Calculated properties

gaseous SiMe(SH) (name: methyl(sulfanyl)silicon) was studied in G0W0@ωB97X-D3(BJ)//ωB97X-D3(BJ), where its BE of occupied level 7 (levels counted from the highest, degeneracies grouped) equals 15.9 eV.

The O atom (of those within 4 Å) whose 1s level changes most at an O vacancy (charge 0) in amorphous indium gallium zinc oxide with an atomic ratio of In:Ga:Zn = 10:1:1 was studied in r²SCAN with half a core hole (remark: such values missed their lab check; a learned potential made the glass; some sites may ionize in a larger cell; some sites aren't minima in HSE06; some sites include a lasting rearrangement of the glass), where its centroid of the O K-edge X-ray absorption spectrum between 528 and 548 eV, broadened by 1 eV, aligned to the experimental peak of ZnO and averaged over the 6 sites where O is coordinated by 3 In equals 538.19 eV, its centroid of the O K-edge X-ray absorption spectrum between 528 and 548 eV, broadened by 1 eV, aligned to the experimental peak of ZnO and averaged over the 8 sites where O is coordinated by 4 In equals 538.09 eV, its mean change in the oxygen K-edge X-ray absorption onset energy of the same atom on introducing the defect (26 sites) equals -0.49 eV, its chemical shift of the O K absorption edge onset relative to the same atom with no defect (bottom of the range over 26 sites) equals -1.14 eV, its shift in the O K-edge onset energy relative to the same atom in the defect-free structure, highest value among 26 sites equals 0.32 eV and its site-to-site variation in the shift of the oxygen K-edge onset (1σ, 26 sites) equals 0.30 eV.

Within r2SCAN, hexagonal InP (P6<sub>3</sub>mc, hexagonal) (B4 structure, fully relaxed (pure) shear in the (0001)[2-1-10] system) is found to have a relative volume change at 21% shear strain of -1.4 %, a relative volume change at 24.5% shear strain of -1.9 %, a relative volume change at 28% shear strain of -2.6 %, a relative volume change at 31.5% shear strain of -3.4 %, a relative volume change at 33.2% shear strain of -3.8 % and a relative volume change at 35% shear strain of -4.2 %.

a 3-atom Re cluster on Cu(100) (unreacted with the surface) was studied in r²SCAN+rVV10 (remark: this method missed its lab check), where its energy of the heaped or upright form relative to the flat-lying form equals 1.12 eV.

Within rev-vdW-DF2, adsorbed Al(CH<sub>3</sub>)I<sub>2</sub> on θ-CuAl<sub>2</sub>(101) with mixed Al/Cu termination (remark: this method missed its lab check on binding energies; some starts fell apart, so it may be short-lived) is found to have a harmonic free energy of adsorption at 10 Pa and 200 °C of -0.33 eV, a harmonic free energy of adsorption at 10 Pa and 300 °C of -0.06 eV and a harmonic free energy of adsorption at 10 Pa and 400 °C of 0.21 eV.

Within harmonic transition-state theory on RPBE//rev-vdW-DF2, the reaction CH3CH(CH3)OH* → CH3CH(CH2)OH* + H* on Mo(110) precovered with 10.7 CO per nm² (1.12 nm² cell) (remark: may be too fast, as any rise to the separated fragments isn't counted) is found to have a log10 of the reactive sticking coefficient at 300 °C, neglecting site blocking by the layer of -32.4.

An Au substitutional on Mo (Au<sub>Mo</sub>) in 2H-MoSe<sub>2</sub> (P6<sub>3</sub>/mmc, hexagonal) was studied in DD-RSH-CAM (remark: this charge state isn't settled), where its shortest Au–Se bond length, q = -2 equals 2.45 angstrom and its magnitude of the Au displacement from its lattice site for defect charge -2 equals 0.59 angstrom.

Within r²SCAN+rVV10 + harmonic transition-state theory on rescaled r²SCAN geometries and vibrations, Br diffusing interstitially in cubic Ni<sub>3</sub>Si (Pm-3m, cubic) (Br replacing Si at rest, the Si atom kicked out, gas reference HBr and H<sub>2</sub> at 1 bar each, dilute, no compounds formed) (remark: not checked against measurements; the small cell strains the interstitial, raising its energy; the small cell strains the saddle, raising its energy; one saddle of the network is mostly a move of host atoms, with an assumed prefactor; reaching this path from the most stable site may cost more) is found to have a log10 permeability in atoms/(m·s) at 100 °C of -105.0, a log10 permeability in atoms/(m·s) at 400 °C of -50.6 and a log10 permeability in atoms/(m·s) at 800 °C of -25.3.

Within r2SCAN, Se on Ge's site at the perfect screw dislocation in Ge (Fd-3m) (Burgers vector 1/2⟨110⟩, line along ⟨110⟩, core structure: glide set, reconstructed with a double period, one defect per 16.1 Å of line) is found to have a d<sub>NN</sub>(Se) at the dislocation core, q = 0 of 2.44 angstrom, a Loewdin partial charge of the selenium atom at the dislocation core, for overall defect charge 0 of -0.15 e, a distance r from the core center, most stable site, charge state 0 of 0.8 angstrom and an excess Voronoi volume, in the undecorated dislocation core, of the lowest-energy site for defect charge 0 of 5.5 %.

Within r²SCAN on HSE06 geometries, the vacancy–Be complex (V<sub>Al</sub>–Be<sub>Al</sub>) in wurtzite AlN (charge -1, spin 3/2, about Cs symmetry, nucleus: Al with 4 N at 1.85 to 1.90 Å, 3.79 Å from the atom with the most spin, mean of 2 alike) (remark: a state with opposed spins is lower; the ground state is unsure) is found to have a ²⁷Al C<sub>Q</sub> of -3.48 MHz and a ∫(ρ↑ − ρ↓) dV over the atom's Voronoi cell of -0.001 electrons.

The S–C complex (S<sub>C</sub>–C<sub>Si</sub>) in 4H-SiC (4H polytype, charge +1, Cs symmetry, local vibrational mode: the only one, mostly of atoms other than the defect's C, in a phonon gap) was studied in r2SCAN, where its fractional contribution to the mode kinetic energy from one C neighbor 1.58 Å from the defect's C equals 0.29, its fractional contribution to the mode kinetic energy from one C neighbor 1.57 Å from the defect's C equals 0.28 and its fractional contribution to the mode kinetic energy from one C neighbor 1.59 Å from the defect's C equals 0.23.

A Ru substitutional on Au (Ru<sub>Au</sub>) in cubic AuAl<sub>2</sub> (Fm-3m, cubic) was studied in r2SCAN, where its Ru Bader charge equals -4.71 e, its magnetic moment on the Ru atom equals 0 μB, its V<sub>rel</sub> equals -1.9 Å3 and its d<sub>min</sub>(Ru-Al) equals 2.50 angstrom.

Within PBEsol (partly with r²SCAN force constants) + T-matrix and Boltzmann transport, the O vacancy in baddeleyite (ZrO<sub>2</sub>) (neutral defect on a four-coordinate oxygen site, orientationally averaged) (remark: the same calculation in r2SCAN missed its lab check; the host's anharmonic force constants fit less well than usual; a lower structure may have been missed; this charge state may not be the stable one) is found to have a defect concentration for a 10% reduction in lattice thermal conductivity at 300 K of 2.6e+20 per cm³.

A Ga atom (neighbours O at 1.83, 1.90, 2.12 and 2.24 Å; H at 1.58 Å; nearest metal Ga at 2.88 Å; 1.58 Å from the defect) at an O vacancy holding two H (charge +2; as one H on metal and a hydroxyl; the missing O was bonded to 3 Ga; nearest metals Ga at 1.9 Å, Ga at 2.2 Å, Ga at 2.3 Å, In at 3.5 Å and Ga at 3.7 Å) in amorphous oxide of In and Ga in the atomic ratio 1:5 was studied in r2SCAN (remark: such values missed their lab check; a learned potential made the glass), where its ⁷¹Ga quadrupole coupling constant (C_Q) equals 32.2 MHz and its electric field gradient asymmetry parameter equals 0.22.

Within HSE06-D3(BJ)//r²SCAN+rVV10, the reaction O-Cu(hfac)* + HCOOH → O-Cu(O2CH)* + Hhfac (co-reactant's ligand exchange; following O-H* + Cu(hfac)2 → O-Cu(hfac)* + Hhfac; the grafted Cu is bonded to one O of the surface) on alpha-cristobalite SiO<sub>2</sub> (101) surface, single silanol coverage 4.9 /nm² (surface supercell of 1.63 nm²) (remark: not checked against measurements) is found to have a ΔE<sub>ads</sub> before reaction (negative if bound) of -1.15 eV, a reaction energy after desorption of the gaseous product, relative to the separated reactants of 0.81 eV, an overall reaction energy at the best site found, separated reactants to separated products of 0.43 eV, a reaction energy ΔE, separated reactants → adsorbed products (before desorption) of -0.14 eV and a desorption energy of the volatile product of 0.95 eV.

Within LAK on r²SCAN geometries, a Zn atom (bonded to 4 O at 1.96 to 2.01 Å) in amorphous oxide of In and Zn in the atomic ratio 1:5 (quenched sample no. 6, free of defects) (remark: such values missed their lab check; a learned potential made the glass) is found to have a ⁶⁷Zn quadrupole coupling C_Q (eQV_zz/h) of 14.5 MHz.